Computed values

PbHg4CdZn3Sn3O16 (P2) by r²SCAN -> E_hull (compound itself excluded from the hull) 43 meV atom⁻¹
V4CN (P-3m1) by r2SCAN+rVV10 -> E_hull (compound itself excluded from the hull) 38 meV atom⁻¹, electronic density of states at the Fermi level N(EF) 0.57 per eV per atom